Br3LuSe2W in P-3 / an independent-particle absorption spectrum (r2SCAN+rVV10, shifted to HSE06's gap) / optical birefringence at 589 nm: 0.547 / real refractive index (589 nm): 2.79 / theoretical blueshift of the optical absorption onset from the electronic band gap: 0.20 eV
LuScSe3 in R-3, gap: own, wavelength: 589, thickness: 500 / DFT-r2SCAN / optical birefringence at 589 nm: 0.419